We ran DFT-r2SCAN on rhombohedral CuScO2 and found that its O rms displacement ⟨u²⟩^(1/2) per Cartesian component at 0 K is 5.2 pm, its O rms displacement ⟨u²⟩^(1/2) per Cartesian component at 300 K is 7.7 pm, its Sc rms displacement ⟨u²⟩^(1/2) per Cartesian component at 0 K is 4.2 pm, its Sc rms displacement ⟨u²⟩^(1/2) per Cartesian component at 300 K is 7.7 pm, its Cu rms displacement ⟨u²⟩^(1/2) per Cartesian component at 0 K is 5.2 pm and its Cu rms displacement ⟨u²⟩^(1/2) per Cartesian component at 300 K is 12.3 pm.
We ran DFT-r2SCAN on beta-Ga2O3 (space group C2/m) and found that its O rms displacement ⟨u²⟩^(1/2) per Cartesian component at 0 K is 5.2 pm, its O rms displacement ⟨u²⟩^(1/2) per Cartesian component at 300 K is 7.2 pm, its Ga rms displacement ⟨u²⟩^(1/2) per Cartesian component at 0 K is 3.6 pm and its Ga rms displacement ⟨u²⟩^(1/2) per Cartesian component at 300 K is 6.3 pm.